Simulation summary

HSE predicts that Al1 Cu1 F4 [P21/c, no. 14] has a magnetic moment per atom of 0.00 μ_B/atom.
r²SCAN predicts that Ge1 Rh2 Sb1 [Pmc21, no. 26] has a magnetic moment per atom of 0.00 μ_B/atom.
HSEsol predicts that Al1 Cd4 Ge3 Li7 Mg1 O16 [P1, no. 1] has a magnetic moment per atom of 0.00 μ_B/atom.
r²SCAN predicts that In2CrTe4 [C2] (remark: the magnetic order is undecided) has a magnetic moment per atom of 0.00 μ_B/atom.
r²SCAN gives Pd1 Rb2 S12 Si5 [P4/nbm, no. 125] a magnetic moment per atom of 0.00 μ_B/atom.
r²SCAN gives As1 Cu24 S2 Se9 [P1, no. 1] a magnetic moment per atom of 0.00 μ_B/atom.
r2SCANh gives ordered LaGa0.125Al0.875O3 [Pm-3m, no. 221] a magnetic moment per atom of 0.00 μ_B/atom.
r2SCAN+rVV10 gives Al4 As2 Se4 Zn1 [C222, no. 21] a magnetic moment per atom of 0.00 μ_B/atom.
r2SCAN+rVV10 gives Y2O2Te [I4/mmm] a magnetic moment per atom of 0.00 μ_B/atom.
r²SCAN predicts that Al1 Co1 Fe6 Zr4 [P-3m1, no. 164] has a magnetic moment per atom of 0.00 μ_B/atom.
r2SCAN+rVV10 predicts that La3 Pb1 S8 Sb4 Se4 [Pm, no. 6] has a magnetic moment per atom of 0.00 μ_B/atom.
r2SCAN+U predicts that Mn1 Ni15 O16 [Immm, no. 71] has a magnetic moment per atom of 0.00 μ_B/atom.